With RPBE at r²SCAN's lattice, we obtain for a Si-for-Ga substitution in cubic gallium arsenide (+1 charge state, T$_d$ symmetry) an average distance between the defect Si and its 4 neighbouring As atoms in a supercell of 64 lattice sites sampled at a single k-point of 2.393 Å.